Simulation summary

aniline adsorbed on bare In0.5Ga0.5As(110), coverage 0.69 per nm², intact by r2SCAN+rVV10 (remark: the alloy is an ordered stand-in) → Q$_{Bader}$(adsorbate), net 0.09 e, vacuum level shift upon adsorption -0.72 eV
TiN(111), with a full layer of O in the places of the next N, and H on one O in three versus methylated amorphous SiO2 (a model of SiOCH), with 2.8 Si-CH3 and 1.4 OH per nm², initial uptake of tricarbonyl(trimethylenemethane)ruthenium after the inhibitor bis(dimethylamino)dimethylsilane (100 Pa; a full layer wherever it stays), precursor at 10 Pa by transition-state theory on r2SCAN+rVV10 (no better than guessing on published processes) (remark: this method missed its lab check on sticking probabilities; first steps on ideal surfaces, not a film's selectivity; one patch of a glass that a learned potential made; the limits are for a further step that takes 1 s or no time; the slab may have a lower form; this approach missed its lab check on selectivity; uptake on SiOCH may be too high; uptake on oxidised TiN is rough) → lower bound on log₁₀(r_TiN,ox/r_SiOCH) for oxidized TiN at 150 °C 5.4, lower bound on log₁₀(r_TiN,ox/r_SiOCH) for oxidized TiN at 350 °C 3.0, upper limit of log10 of the uptake rate on oxidised TiN over that on SiOCH at 150 °C 6.6, upper limit of log10 of the uptake rate on oxidised TiN over that on SiOCH at 350 °C 4.6
amorphous SiO2, one CO molecule, at one cell's bottleneck, in a ring of 9 Si and 9 O atoms, centred 2.56 Å from the nearest atom of the undisturbed glass, closest contact C to O 2.74 Å by r2SCAN+rVV10 (remark: a learned potential made the glass) → jump distance 3.2 Å, largest net host-atom displacement for the hop across the barrier 0.2 Å, saddle-point energy of that single hop relative to its higher-energy endpoint (lower-precision settings) 0.03 eV, ΔE‡ for that one hop from the deeper to the shallower site (coarser settings) 0.22 eV
the gas-phase dissociation IrS → Ir + S by PBE0-D3(BJ)//ωB97X-D3(BJ) (remark: not checked against measurements; includes a large, rough spin-orbit shift) → dissociation energy at 0 K 4.21 eV
B1 Ru1 Ta1 (Pmma), r2SCAN structure, axes b < c < a by hybrid DFT (HSE06) → Sharvin conductance per unit area through the (001) plane 0.181 ×10¹⁵ S/m², Sharvin conductance per unit area through the (100) plane 0.319 ×10¹⁵ S/m², Sharvin conductance per unit area through the (010) plane 0.786 ×10¹⁵ S/m², Sharvin conductance per unit area through the (110) plane 0.761 ×10¹⁵ S/m², Sharvin conductance per unit area through the (101) plane 0.232 ×10¹⁵ S/m², Sharvin conductance per unit area through the (011) plane 0.706 ×10¹⁵ S/m²
OH-terminated amorphous Al$_{2}$O$_{3}$ (7.2 OH nm⁻²), reaction PhPO3H2 → PC6H6O3* + H* (PhPO3H2 = phenylphosphonic acid), 1.11 nm² cell, gas at 10 Pa by transition-state theory on ωB97M-V//r2SCAN+rVV10 (remark: r2SCAN+rVV10 missed its lab check on sticking probabilities; includes a surface proton's move; no saddle was found; one patch of a glass that a learned potential made; the product can fall back, so it assumes a further step that takes 1 s; the slab has a lower form) → log10 of the site-normalized net reaction rate in s⁻¹ at 150 °C, with competing channels neglected 4.3, log10 of the site-normalized net reaction rate in s⁻¹ at 250 °C, with competing channels neglected 4.3, log10 of the site-normalized net reaction rate in s⁻¹ at 350 °C, with competing channels neglected 4.2, log10 of the site-normalized net reaction rate in s⁻¹ at 450 °C, with competing channels neglected 2.5
gas-phase dissociation GaH3(OMe2)⁺ → GaH2(OMe2)⁺ + H by ωB97M-V//ωB97X-D3(BJ) (remark: not checked against measurements) → energy of dissociation at 0 K 0.02 eV
adsorbed CH$_{3}$CO on Ru(10$\bar{1}$1) by rev-vdW-DF2 (remark: this method missed its lab check) → ΔE$_{form}$ with CH$_{4}$, H$_{2}$O and H$_{2}$ gases as the energy reference 0.89 eV
amorphous GaZnO_x (Ga/Zn = 1/2), O atom (bonded to 4 Zn; 3.80 Å from the defect) at interstitial H (charge -1; as a hydroxyl; nearest metals Zn at 2.4 Å, Ga at 2.5 Å, Zn at 2.5 Å, Zn at 2.5 Å and Ga at 3.0 Å) by LAK on r2SCAN geometries (remark: such values missed their lab check; a learned potential made the glass; metals trap two of the electrons, and in HSE06 such forms are almost never as stable as charge +1) → nuclear quadrupole coupling constant C_Q of ¹⁷O 1.62 MHz
V_O in a monoclinic-HfO$_{2}$(010) stack between W(110) electrodes, 9.7 Å from the electrode's outer plane at interface 1, in the monoclinic HfO2, at a site bonded to 3 Hf, 9.4×10¹³ per cm² by LAK (remark: one site in one model; another charge is nearly as low) → stable charge state for E$_{F}$ at the electrode Fermi level 0.00 e, defect-to-electrode electron transfer (Bader charge analysis) 0.00
Si(100) 2×1 with both atoms of every dimer bearing one H, etch step (*Si)2(*SiH)Si(OH) + OH(g) → Si-O-Si, with the radical bridging the two atoms whose bond has parted (OH• breaking the Si-Si dimer bond), 1.18 nm² cell by r2SCAN+rVV10 (remark: its electronic state is in doubt) → equilibrium length of the newly formed Si-O bond in the optimized product structure 1.83 Å
cyclo[C(CH$_{2}$CH$_{3}$)(SiI$_{2}$)CHCHCHCH]* on Si-terminated NiSi$_{2}$(111) by rev-vdW-DF2 → shortest silicon-silicon bond from adsorbate to surface 2.31 Å, shortest C–Si bond length between adsorbate and surface 2.01 Å, maximum C-C bond length within the adsorbate 1.60 Å, r(C–Si) within the adsorbate 1.92 Å, length of the longest Si-I bond within the adsorbed species 2.52 Å
the reaction C2H2* → 2 CH* on Ni-terminated δ-Ni2Si(100) (axes b < a < c) by harmonic transition-state theory on rev-vdW-DF2 (remark: this method missed its lab check on barriers; the saddle has no imaginary mode on a rigid slab; the surface itself rearranges; the barrier may be too low, as DFT didn't follow the whole path) → log10 of the rate constant of the forward reaction in s⁻¹ at 200 °C -3.6, log10 of the rate constant of the forward reaction in s⁻¹ at 300 °C -0.6, log10 of the rate constant of the forward reaction in s⁻¹ at 400 °C 1.4, common logarithm of the rate constant of the back reaction in s⁻¹ per site, at 300 °C and unit coverages 5.1, log10 γ at 300 °C, γ = reaction probability per gas-surface collision -0.3
gas-phase reaction PbMe2 → PbMe + Me by a collision-limit estimate on ωB97M(2)//PBE0-D3(BJ) (remark: not checked against measurements; spin-orbit coupling is treated only roughly) → log10 of the upper limit to the high-pressure-limit rate constant (s⁻¹) at 200 °C -3.1, log10 of the upper limit to the high-pressure-limit rate constant (s⁻¹) at 300 °C 0.5, log10 of the upper limit to the high-pressure-limit rate constant (s⁻¹) at 400 °C 3.0
bare bixbyite In$_{2}$O$_{3}$(111) surface, reaction In* + H(Me2amd)(g) → In(Me2amd)* + H* (on O) (Me2amd = N,N'-dimethylacetamidinate) at a top In atom (originally bonded to 5 O), 1.78 nm² cell by r2SCAN+rVV10 (remark: not checked against measurements) → ligand-uptake reaction energy -1.87 eV
rearranged NH$_{2}$- and NH-terminated amorphous Si$_{3}$N$_{4}$ surface at an adsorbed HF coverage of 3.4 nm⁻², 1.16 nm² cell by r2SCAN+rVV10 (remark: a rebuilt layer, which a real surface needn't reach; from a provisional projection; one patch of a glass that a learned potential made) → bond-averaged F-Si ICOHP for added F atoms with Si coordination number 1 -8.40 eV, mean ICOBI per F–Si bond, added F with 1 Si neighbors 0.62
Si dangling bond back-bonded to three C atoms near the SiO$_{2}$/4H-SiC(1$\bar{1}$00) interface, 0.3 Å into the 4H-SiC from interface 2, total charge 0, reaction: Si• + H2 → Si-H + H by RPBE (remark: one path at one site in one model; the same calculation in HSE06 missed its lab check) → E$_{IS}$ relative to neutral DB + H$_{2}$(g) 0.41 eV, reaction energy referenced to isolated reactants, with the products fully separated 1.03 eV
polar o-phase (Pca21) HfO$_{2}$ (111) film with 5 layers of metal ions and vacuum on both sides, polar axis c, with 3 NH3 taken up on each face per 45 Å² cell by r2SCAN+rVV10 (remark: not checked against measurements) → bond length averaged over cation layer 1 counting inward from the face toward which the polarization points 2.127 Å, bond length averaged over cation layer 2 counting inward from the face toward which the polarization points 2.125 Å, bond length averaged over cation layer 3 counting inward from the face toward which the polarization points 2.125 Å, bond length averaged over cation layer 4 counting inward from the face toward which the polarization points 2.126 Å, bond length averaged over cation layer 5 counting inward from the face toward which the polarization points 2.137 Å
adsorbate-free Cu(111) surface, ordered monolayer of the alcohol C12H26O (R-OH → RO* + ½ H2, R = dodecyl), 5.21 molecules per nm², 2 per cell by r2SCAN+rVV10 on rev-vdW-DF2 geometries (remark: this kind of calculation missed its lab check; such changes were mostly too negative) → work-function modification Δϕ due to the coating -1.61 eV
the gas-phase dissociation HfCl3(OiPr)⁻ → HfCl3⁻ + OiPr by ωB97M-V//ωB97X-D3(BJ) (remark: not checked against measurements) → energy of dissociation at 0 K 4.74 eV
0.5 ML O(3-fold hollow)/Mo(110)-(2×1), surface Mo atom (bonded to O and 10 Mo, and to F of the adsorbate; 1.2 Å below the adsorbate-free surface's top heavy atom; one of 2 alike) beside reacted HF (split into F (on Mo) and H (on Mo)), coverage 0.89 per nm² by r2SCAN ΔSCF on r2SCAN+rVV10 geometries (remark: its lab check passed, but had no case like this; other products may be lower) → Mo 3d5/2 core-level binding energy relative to E$_{F}$ (calibrated against one experimental peak) 228.16 eV, Mo 3d5/2 core-level shift with respect to the substrate line 0.26 eV, initial-state term of ΔE$_{B}$(Mo 3d5/2) relative to the substrate line 0.35 eV, Mo 3d5/2 XPS shift due to final-state effects, measured from the substrate's own peak -0.09 eV
O in place of one Si atom 3.0 Å below the Co/Si-terminated CoSi(100) surface, O relaxes off the site by rev-vdW-DF2 (remark: this method missed its lab check on pure metals) → ΔE$_{seg}$ (this site minus the equivalent site at 4.4 Å depth) -0.51 eV
W(110) (clean surface), MoOCl4 adsorbed on a full inhibitor layer of pyridine (bound by pyridine → C5H4N* + ½ H2; 4.7 per nm²), 1.48 nm² cell by transition-state theory on r2SCAN+rVV10 (remark: not checked against measurements; each molecule is taken to wait as the bound ion; the adsorbed precursor is ionized, so this holds only at about one per cell; with estimated vibrations) → Arrhenius activation energy for molecular desorption (400 °C) 2.43 eV, log10(A$_{des}$ / s⁻¹) for molecular desorption at 400 °C 16.6, log10 k$_{des}$ (k$_{des}$ in s⁻¹) for desorption of the intact molecule at 250 °C -6.8, log10 k$_{des}$ (k$_{des}$ in s⁻¹) for desorption of the intact molecule at 400 °C -1.6, log10 k$_{des}$ (k$_{des}$ in s⁻¹) for desorption of the intact molecule at 550 °C 1.7
oxygen atom transfer between MoOCl$_{3}$ and CO to give MoCl$_{3}$ and CO$_{2}$ in the gas phase by ωB97X-D3(BJ) → activation entropy at 298 K and 1 bar (from separated reactants, quartet path) -147.3 J/(mol K), zero-point contribution to the activation enthalpy (from separated reactants, quartet path) 2.3 kJ/mol